* KBaSbO₄ (I4mm): DFT (r2SCAN) quadrupole coupling size (Ba) 29.4 MHz, highest NQR line (Ba) 14.7 MHz, field gradient Vzz (Sb) -23.2 ×10²¹ V/m², field gradient's asymmetry (Sb) 0.00, quadrupole coupling size (Sb) 305 MHz, highest NQR line (Sb) 91.4 MHz